Simulation summary

According to DFT (r2SCAN), neutral V(Cd) in monoclinic Cd1 H1 P2 (C2/c, monoclinic) has a vacancy-induced change in total magnetic moment of 0.43 μ_B.
According to DFT (r2SCAN), neutral V(O) in triclinic Ir2 La3 O12 Sc2 Sr1 (P1, triclinic) has a vacancy-induced change in total magnetic moment of -0.02 μ_B.